[r2SCAN+SOC] SrCa2Zn9 (C2/m), Mg substituting for Zn (site 3 of 3), 1 in 27 (remark: doubtful: it includes the strain energy of another functional's geometry): substitution energy = 0.3 eV
[LDA] Ba₃Au₂Zn₂P₄ (P3̄m1, no. 164), aluminum replacing zinc, 1 of 8 replaced (remark: doubtful: it includes the strain energy of another functional's geometry): substitution energy = -0.2 eV